1. HgWO₄ [C2/c]: the Wannier-Mott model (on r²SCAN's masses and permittivity) binding energy of the exciton by the Wannier-Mott model 0.385 eV, radius of the exciton by the Wannier-Mott model 4.0 Å